{"formula": "Im-3m W(110) on I41/amd HfSiO4(101)", "xc": "r2SCAN+rVV10 with HSE06 band edges", "remark": "this method failed a lab check: a barrier's change between two metals on one substrate", "barrier height Φ_Bn [eV]": 3.01, "barrier height Φ_Bp [eV]": 4.28}
{"formula": "Nb/InAs(110) interface", "xc": "r2SCAN with HSE06 band edges", "remark": "this method failed a lab check: a barrier's change between two contacts on one III–V crystal; this method failed a lab check: a barrier's change between two nitrides or other such compounds on Si or Ge", "barrier height Φ_Bn [eV]": -0.275, "barrier height Φ_Bp [eV]": 0.524}
{"formula": "AlGaAs₂(100) [zincblende (110)] with a V₂AlC(0001) overlayer", "xc": "r2SCAN+rVV10 with HSE06 band edges", "remark": "this method failed a lab check: a barrier's change between two metals on one substrate", "barrier height Φ_Bn [eV]": 0.640, "barrier height Φ_Bp [eV]": 1.11}
{"formula": "Mo(110) coating on zircon-structured ZrSiO₄(101)", "xc": "r2SCAN+rVV10 with HSE06 band edges", "barrier height Φ_Bn [eV]": 2.23}
{"formula": "R-3m Sb(01-15) on Fm-3m SrS(100)", "xc": "r2SCAN+rVV10 with HSE06 band edges", "remark": "this method failed a lab check: a barrier's change between two metals on one substrate", "barrier height Φ_Bn [eV]": 2.08, "barrier height Φ_Bp [eV]": 1.34}
{"formula": "rhombohedral Al₂O₃(011̄2) with a TaSb₂(001) overlayer", "xc": "r2SCAN+rVV10 with HSE06 band edges", "remark": "this method failed a lab check: a barrier's change between two metals on one substrate", "barrier height Φ_Bn [eV]": 3.49, "barrier height Φ_Bp [eV]": 4.71}
{"formula": "P63/mmc Ti3Al(10-10) on Fm-3m MgO(100)", "xc": "r2SCAN+rVV10 with HSE06 band edges", "remark": "this method failed a lab check: a barrier's change between two metals on one substrate", "barrier height Φ_Bn [eV]": 2.06, "barrier height Φ_Bp [eV]": 4.64}
{"formula": "P63/mmc Ru(0001) on F-43m BP(110)", "xc": "r2SCAN+rVV10 with HSE06 band edges", "remark": "this method failed a lab check: a barrier's change between two metals on one substrate", "barrier height Φ_Bn [eV]": 1.19, "barrier height Φ_Bp [eV]": 0.758}
{"formula": "SrAs(101̄0) with a ZrN(100) overlayer", "xc": "r2SCAN+rVV10 with HSE06 band edges", "remark": "this method failed a lab check: a barrier's change between two metals on one substrate", "barrier height Φ_Bn [eV]": -0.126, "barrier height Φ_Bp [eV]": 0.697}